trigonal CaBa2O3 in P-3m1 by r2SCAN => calculated minimum direct band gap 2.83 eV
orthorhombic IrPTe in Pbca by r2SCAN => lattice contribution to the thermal conductivity at 300 K, maximized over direction (Boltzmann equation, r2SCAN functional) 29.70 W m⁻¹ K⁻¹, increase in κL from natural abundance to isotopically pure at 300 K in r2SCAN 7.6 %
trigonal Nb4C3Br2 in P-3m1, spin-orbit: if heavy by r2SCAN with the coupling to phonons => γ (r2SCAN, with SOC correction if any) 11.57 mJ/(mol K²)
Na2ZnSnGe4 in Cc by r2SCAN => mean atomic volume 22.2 Å3/atom
tetragonal AlIn3Na4Te8 in P-4 by r2SCAN+rVV10 => net spin moment 0.00 μB per atom
tetragonal AuTaHf in P4/nmm by Meep, on r2SCAN => extinction ratio of the wire grid at 248 nm 34.7 dB, optical transmission through the wire-grid polarizer (WGP) at 248 nm 45 %
hexagonal TaTi2Hf3N6 in P6_3/mmc by r2SCAN => net spin moment 0.00 μB per atom
tetragonal ZnSb2 in P4_12_12, temperature: 600, bands: hse06, carriers: electrons, doping: 19 by AMSET without the carriers' screening of phonons (r2SCAN's bands fitted to HSE06's, with spin-orbit coupling) => polar optical phonon scattering rate of electrons in the pure crystal at 600 K 13.8 per ps, Seebeck coefficient calculated with AMSET at 600 K and an electron concentration of 10¹⁹ cm⁻³ -482 μV K⁻¹
triclinic Ni4CuO5 in P-1 by harmonic phonons (r2SCAN+U, with PBEsol+U's Born charges) => r2SCAN+U frequency of the lowest zone-center optical mode (imaginary reported as negative) 148 1/cm, r2SCAN+U wavenumber of the highest optical mode at Γ excluding the non-analytical term 550 1/cm, r2SCAN+U frequency of the lowest cell-doubling zone-boundary phonon (imaginary modes listed as negative) 81 1/cm, r2SCAN+U most negative phonon frequency (0 if no imaginary modes) 0 1/cm, highest r2SCAN+U phonon frequency 577 1/cm, ⟨ωph⟩ (r2SCAN+U) 316 1/cm
Mg2FeF6 in P42/mnm, temperature: 300, mass of: Mg, mass: 58.7 by Boltzmann equation in r2SCAN+U, with Mg's mass set to 58.7 => r2SCAN+U BTE mode-averaged phonon linewidth normalized by frequency at 300 K with mass substitution on one element 1.78 %, κC/(κP + κC) at T = 300 K (phonon BTE, r2SCAN+U, mass substitution on one element) 6.78 %, proportion of heat-carrying phonon scattering caused by 4-phonon interactions at 300 K (Peierls-Boltzmann equation, r2SCAN with a Hubbard U correction, one element assigned a different mass) 7.7 %, Λ50 at 300 K (phonon BTE, r2SCAN+U, mass of one element changed) 21.0 nm
tetragonal GaBe2CuTe4 in I-4 by r2SCAN+rVV10 => calculated minimum direct band gap 1.30 eV
ScTi4N5 in I4/m, spin-orbit: if heavy by linear response in r2SCAN => total EPC strength 0.70